DFT results

Within DFT-LDA, the (100) surface of InGaNSb (Pmn21) (11.5 Å film) is found to have an ionization potential (IP) of 4.8 eV.
The (010) surface of NiWO4 (P21/c) (4.7 Å film) was studied in DFT (PBEsol), where its ionization potential (IP) equals 7.0 eV.
Within HISS+SOC, the (100) RuPS surface (P21/c, no. 14) (10.7 Å slab) is found to have an ionization potential (IP) of 5.8 eV.
Within TASK, the (100) surface of CsRbPdSe2 (Imm2) (15.3 Å film) is found to have an ionization potential (IP) of 2.1 eV.
the (001) BaMgS2 surface (Pnma, no. 62) (6.9 Å slab) was studied in HISS, where its ionization potential (IP) equals 6.8 eV.
Within vdW-DF2, the (11-20) surface of 2H-BaNiO3 (P63/mmc) (11.2 Å film) is found to have an ionization potential (IP) of 5.2 eV.
the (11-20) NaLi2LaP2 surface (P-3m1, no. 164) (10.7 Å slab) was studied in MS0, where its ionization potential (IP) equals 3.9 eV.
Within HISS+SOC, the (110) BaCa3Ge2 surface (Pmc21, no. 26) (8.6 Å slab) is found to have an ionization potential (IP) of 2.5 eV.
the (100) Ca2CdBi2 surface (Cmc21, no. 36) (9.5 Å slab) was studied in PBEsol+D3(BJ), where its ionization potential (IP) equals 4.0 eV.
Within HSE03, the (001) surface of BaCaSn (Pnma) (9.6 Å film) is found to have an ionization potential (IP) of 2.5 eV.
Within HLE16, the (010) In3AlN3P surface (Cm, no. 8) (7.1 Å slab) is found to have an ionization potential (IP) of 5.2 eV.
Within r2SCAN meta-GGA, the (010) Ca2GeS4 surface (Fddd, no. 70) (12.1 Å slab) is found to have an ionization potential (IP) of 6.3 eV.
The (11-20) surface of KLaSSe (R3m) (8.6 Å film) was studied in DFT (PBEsol), where its ionization potential (IP) equals 4.5 eV.
the (110) CdHgTe2 surface (I-42d, no. 122) (9.2 Å slab) was studied in DFT (PBEsol), where its ionization potential (IP) equals 5.1 eV.
the (0001) La2O3 surface (R-3c, no. 167) (5.1 Å slab) was studied in r2SCAN meta-GGA, where its ionization potential (IP) equals 3.5 eV.
the (010) Cs2GeSeTe surface (P21/m, no. 11) (6.6 Å slab) was studied in r2SCAN meta-GGA, where its ionization potential (IP) equals 3.7 eV.
Within DFT-LDA, the (100) GaAl2As3 surface (Pmn21, no. 31) (4.0 Å slab) is found to have an ionization potential (IP) of 5.6 eV.
Within HISS+SOC, the (100) AgBiF4 surface (I41md, no. 109) (11.5 Å slab) is found to have an ionization potential (IP) of 7.5 eV.
the (110) NaTl2AlF6 surface (Fm-3m, no. 225) (8.8 Å slab) was studied in DFT (PBEsol), where its ionization potential (IP) equals 6.9 eV.
Within BLYP, a slab model of the (001) surface of CsNaZnS2 (~8 Å thick, indexed on the ordered crystal's axes) is found to have an ionization potential (IP) of 3.7 eV.
Within HSE06 hybrid DFT, the (110) KNa2P surface (Fm-3m, no. 225) (10.1 Å slab) is found to have an ionization potential (IP) of 2.8 eV.
Within DFT-LDA, a (010) film of Pb3Sn2Se5 (about 9 Å thick ({100} on the underlying cubic axes), with Mg for the outermost Sn) is found to have an ionization potential (IP) of 4.7 eV.
As measured, HgS (phase not stated) has an ionisation energy of 5.9 eV (photoelectric threshold). The (110) surface of HgS (P42/mnm) (12.7 Å film) was studied in DFT (PBEsol), where its ionization potential (IP) equals 5.6 eV.
the (110) GdNbO4 surface (C2/c, no. 15) (14.4 Å slab) was studied in DFT (PBEsol), where its ionization potential (IP) equals 5.2 eV.
A 2D slab of Sn3S5Se (P31m, no. 157) (1-layer) was studied in rVV10 (remark: doubtful), where its ionization potential (IP) equals 6.7 eV.
Within r2SCAN meta-GGA, the (101) CsCuF3 surface (P4/mbm, no. 127) (11.7 Å slab) is found to have an ionization potential (IP) of 6.1 eV.
Within vdW-DF3-opt2, a slab model of the (11-20) surface of ScTlGeCl6 (~10 Å thick, indexed on the ordered crystal's axes, outermost Cl replaced by Br) is found to have an ionization potential (IP) of 6.8 eV.
Within DFT (PBEsol), the (110) surface of Zn2SeTe (I-42d) (18.6 Å film) is found to have an ionization potential (IP) of 5.4 eV.
Within HSE06 hybrid DFT, the (11-20) Hg2ZnSTe2 surface (P3m1, no. 156) (6.5 Å slab) is found to have an ionization potential (IP) of 5.8 eV.
A 2D slab of AsP was studied in PBEsol+D3(BJ), where its ionization potential (IP) equals 5.8 eV.
the (11-20) Li2CaAg2P2 surface (R-3m, no. 166) (10.6 Å slab) was studied in AM05, where its ionization potential (IP) equals 4.0 eV.
the (010) SrBiO2Br surface (P21/m, no. 11) (10.6 Å slab) was studied in DFT-LDA, where its ionization potential (IP) equals 5.6 eV.